Calculations on germanium replacing silicon (GeSi) in NiSi [Pnma, orthorhombic] with PBEsol on r²SCAN geometries (remark: not checked against measurements) yield a solution energy (against bulk Ge and bulk Si) of 0.53 eV. With RPBE on r²SCAN geometries, we obtain for an P atom dissolved interstitially in amorphous TiN (relaxed from the largest voids, mean over sites) (remark: not checked against measurements; a learned potential made the glass) a solution energy (against bulk P) of -0.24 eV. With optB86b-vdW on r²SCAN geometries, we obtain for zinc replacing molybdenum (ZnMo) in MoSi2 [I4/mmm, tetragonal] (remark: not checked against measurements; may not be converged with the cell's size) a solution energy (against bulk Zn and bulk Mo) of 3.76 eV. With DFT-r2SCAN, we obtain for an extra copper atom in a bond-switched, ordinary-density glassy SiO2 model (charge +2, Fermi level at mid-gap, mean over cells' lowest sites) (remark: not checked against measurements; the glass is a bond-switching model) a solution energy (against bulk Cu) of 4.86 eV and a solution energy (against a free Cu atom) of 0.96 eV. Calculations on one CH4 molecule in hydrogenated amorphous carbon (a-C:H) with 36% H (modelled as C96H54) (at one cell's lowest site, centred 2.8 Å from the nearest atom of the undisturbed glass, closest contact H to H 2.33 Å) with r²SCAN+rVV10 (remark: not checked against measurements; the glass is a bond-switching model) yield a solution energy (from the free gas, negative if bound) of -0.45 eV and a zero-point correction to the solution energy of 0.04 eV. Calculations on N trapped at a vacancy of Rh in RhSi [Pnma, orthorhombic] (N next to 3 Si and 1 Rh, including the vacancy's formation, N taken from NH3 with release of H2, removed Rh referred to the pure element) with r²SCAN+rVV10 on rescaled r²SCAN geometries (remark: not checked against measurements) yield a solution energy (without zero-point energy) of 3.77 eV and a solution energy (with zero-point energy from r2SCAN) of 3.36 eV. With DD-PBE0 on r²SCAN geometries, we obtain for densified glassy SiO2 with a single Al interstitial (charge +1, Fermi level at mid-gap, mean over cells' lowest sites) (remark: not checked against measurements; the glass is a bond-switching model) a solution energy (against a free Al atom) of -3.26 eV. Calculations on interstitial H in Nb [Im-3m] (most stable site, H next to 4 Nb, H taken from H2 gas) with PBEsol on rescaled r²SCAN geometries yield a solution energy (without zero-point energy) of -0.53 eV and a solution energy (with zero-point energy from r2SCAN) of -0.43 eV. With DFT-r2SCAN, we obtain for one additional Cu atom in an amorphous borosilicate network with four B atoms per 15 Si atoms (charge -1, Fermi level at mid-gap, mean over cells' lowest sites) (remark: not checked against measurements; the glass is a bond-switching model) a solution energy (against bulk Cu) of 4.85 eV and a solution energy (against a free Cu atom) of 0.96 eV. Calculations on tungsten replacing tantalum (WTa) in TaN [P-6m2, hexagonal] with PBEsol on r²SCAN geometries (remark: not checked against measurements) yield a solution energy (against bulk W and bulk Ta) of 1.56 eV. With r²SCAN+rVV10 on r²SCAN geometries, we obtain for Ru_i in a-Si:H ([H] = 10 at.%) (charge -1, Fermi level at mid-gap, mean over cells' lowest sites) (remark: not checked against measurements; a learned potential made the glass; an electronic state is unsure; the glass settled further in some cells) a solution energy (against bulk Ru) of -0.73 eV and a solution energy (against a free Ru atom) of -7.40 eV. With rev-vdW-DF2 on r²SCAN+rVV10 geometries, we obtain for one CO molecule in organosilicate glass (SiCOH) with two methyl groups to three Si (modelled as Si27C18O45H54) (at one cell's lowest site, centred 2.77 Å from the nearest atom of the undisturbed glass, closest contact C to H 2.60 Å) (remark: not checked against measurements; the glass is a bond-switching model) a solution energy (from the free gas, negative if bound) of -0.22 eV. With r²SCAN+rVV10 on r²SCAN geometries, we obtain for an Ag atom dissolved interstitially in amorphous As2Se3 (charge -1, Fermi level at mid-gap, mean over cells' lowest sites) (remark: not checked against measurements; a learned potential made the glass; the guest binds to a flaw of the glass in some cells) a solution energy (against bulk Ag) of -0.12 eV and a solution energy (against a free Ag atom) of -3.30 eV. Calculations on a single Sc atom inserted into an amorphous SiCN:H network with 39 at.% H (charge 0, mean over cells' lowest sites) with DD-PBE0 on r²SCAN geometries (remark: not checked against measurements; the glass is a bond-switching model) yield a solution energy (against a free Sc atom) of -3.56 eV. With PBEsol on r²SCAN geometries, we obtain for iron replacing silicon (FeSi) in TiSi2 [Fddd, orthorhombic] (remark: not checked against measurements) a solution energy (against bulk Fe and bulk Si) of 1.72 eV. Calculations on an aluminum interstitial (Al_i) in Mo2C [Pbcn, orthorhombic] with DFT-r2SCAN (remark: not checked against measurements) yield a solution energy (against bulk Al) of 4.48 eV.